Calculated properties

According to r2SCAN+rVV10, Sr2CaAg3Bi4 (P-4m2) has a colour parameter L* of 72, a color coordinate a* of -3, a b* (CIELAB color) of -2 and a chroma in the CIE L*a*b* colour space of 4. According to r2SCAN, LaAuZn (P6₃/mmc) has a colour parameter L* of 83, a color coordinate a* of 1, a b* (CIELAB color) of 12 and a chroma in the CIE L*a*b* colour space of 12. At the r2SCAN level, Ba₂Ir₃PdSn₄ (P4̄m2) shows a colour parameter L* of 77, a color coordinate a* of -1, a b* (CIELAB color) of 10 and a chroma in the CIE L*a*b* colour space of 10. According to r2SCAN, Sc₄IrCu₂Al (R3̄m) has a colour parameter L* of 74, a color coordinate a* of 2, a b* (CIELAB color) of 3 and a chroma in the CIE L*a*b* colour space of 3. At the r2SCAN+rVV10 level, Sr₂IrGa (R3m) shows a colour parameter L* of 74, a color coordinate a* of -5, a b* (CIELAB color) of -6 and a chroma in the CIE L*a*b* colour space of 7. At the r2SCAN level, AgAu₇Al₂ (I4/mmm) shows a colour parameter L* of 93, a color coordinate a* of -2, a b* (CIELAB color) of 12 and a chroma in the CIE L*a*b* colour space of 12. According to r2SCAN, YMnCo (Imma) has a colour parameter L* of 79, a color coordinate a* of 1, a b* (CIELAB color) of 1 and a chroma in the CIE L*a*b* colour space of 2. At the r2SCAN level, ScPd₉Cu₂ (P4/mmm) shows a colour parameter L* of 81, a color coordinate a* of 3, a b* (CIELAB color) of 0.00 and a chroma in the CIE L*a*b* colour space of 3. At the r2SCAN level, Sc₅MgCo₄ (P4/mmm) shows a colour parameter L* of 74, a color coordinate a* of 0.00, a b* (CIELAB color) of -5 and a chroma in the CIE L*a*b* colour space of 5. At the r2SCAN level, SrPt₃Al₅ (Cmcm) shows a colour parameter L* of 82, a color coordinate a* of 3, a b* (CIELAB color) of 19 and a chroma in the CIE L*a*b* colour space of 19. At the r2SCAN level, SrMg₂AuZn (I4mm) shows a colour parameter L* of 88, a color coordinate a* of 1, a b* (CIELAB color) of 1 and a chroma in the CIE L*a*b* colour space of 1. At the r2SCAN+rVV10 level, PbCl₃ (Pmmn) shows a colour parameter L* of 67, a color coordinate a* of -1, a b* (CIELAB color) of 7 and a chroma in the CIE L*a*b* colour space of 7. According to r2SCAN+rVV10, Y₄Te₇ (P4̄2m) has a colour parameter L* of 60, a color coordinate a* of 1, a b* (CIELAB color) of -11 and a chroma in the CIE L*a*b* colour space of 11. At the r2SCAN level, Y3Pd2In4 (P-6) shows a colour parameter L* of 78, a color coordinate a* of -2, a b* (CIELAB color) of 4 and a chroma in the CIE L*a*b* colour space of 5. According to r2SCAN, RbCoH3 (P63/mmc) has a colour parameter L* of 39, a color coordinate a* of 13, a b* (CIELAB color) of 9 and a chroma in the CIE L*a*b* colour space of 16. According to r2SCAN, Pd₂Pt₂Cu₃ (C2/m) has a colour parameter L* of 85, a color coordinate a* of 0.00, a b* (CIELAB color) of 4 and a chroma in the CIE L*a*b* colour space of 4. According to r2SCAN, ZrNb₃In₂C₂ (P3m1) has a colour parameter L* of 75, a color coordinate a* of 0.00, a b* (CIELAB color) of 0.00 and a chroma in the CIE L*a*b* colour space of 0.00. At the r2SCAN+rVV10 level, CaLa₂ScTe₄ (P2/m) shows a colour parameter L* of 43, a color coordinate a* of 7, a b* (CIELAB color) of -16 and a chroma in the CIE L*a*b* colour space of 17. At the r2SCAN level, Sc₃ZrSn₂C₂ (P3m1) shows a colour parameter L* of 78, a color coordinate a* of -1, a b* (CIELAB color) of 7 and a chroma in the CIE L*a*b* colour space of 7. At the r2SCAN level, B2 PrHg shows a colour parameter L* of 79, a color coordinate a* of 2, a b* (CIELAB color) of 1 and a chroma in the CIE L*a*b* colour space of 2. According to r2SCAN+U, BaAcMnO₄ (I4mm) has a colour parameter L* of 35, a color coordinate a* of 4, a b* (CIELAB color) of -8 and a chroma in the CIE L*a*b* colour space of 9. At the r2SCAN level, Sc₅Rh₄Ir (P4/mmm) shows a colour parameter L* of 75, a color coordinate a* of 7, a b* (CIELAB color) of 22 and a chroma in the CIE L*a*b* colour space of 23. According to r2SCAN, Pt2Si3 (P63/mmc) has a colour parameter L* of 71, a color coordinate a* of 3, a b* (CIELAB color) of 2 and a chroma in the CIE L*a*b* colour space of 3. At the r2SCAN level, Y₂PtAgGa₄ (Amm2) shows a colour parameter L* of 78, a color coordinate a* of 0.00, a b* (CIELAB color) of 3 and a chroma in the CIE L*a*b* colour space of 3. At the r2SCAN level, HfPd₅Au₆ (Immm) shows a colour parameter L* of 79, a color coordinate a* of 4, a b* (CIELAB color) of 1 and a chroma in the CIE L*a*b* colour space of 4. At the r2SCAN level, La₃Ru₂Ge₇ (Cmmm) shows a colour parameter L* of 77, a color coordinate a* of -2, a b* (CIELAB color) of 2 and a chroma in the CIE L*a*b* colour space of 2. At the r2SCAN level, La₂RhPt₇P (Amm2) shows a colour parameter L* of 81, a color coordinate a* of 1, a b* (CIELAB color) of 5 and a chroma in the CIE L*a*b* colour space of 5. According to r2SCAN, bcc cobalt metal has a colour parameter L* of 72, a color coordinate a* of -3, a b* (CIELAB color) of -12 and a chroma in the CIE L*a*b* colour space of 12. At the r2SCAN level, La₂ZrPt₄Ga₃ (P4̄m2) shows a colour parameter L* of 75, a color coordinate a* of -3, a b* (CIELAB color) of 6 and a chroma in the CIE L*a*b* colour space of 7. At the r2SCAN level, Sc₄Rh₂AuIn (R3̄m) shows a colour parameter L* of 64, a color coordinate a* of 3, a b* (CIELAB color) of -5 and a chroma in the CIE L*a*b* colour space of 6. At the r2SCAN level, MoIr₂Al₈ (Immm) shows a colour parameter L* of 71, a color coordinate a* of 0.00, a b* (CIELAB color) of 0.00 and a chroma in the CIE L*a*b* colour space of 0.00. According to r2SCAN, Mg₂Pd₉Sn (P4/mmm) has a colour parameter L* of 83, a color coordinate a* of 1, a b* (CIELAB color) of 0.00 and a chroma in the CIE L*a*b* colour space of 1.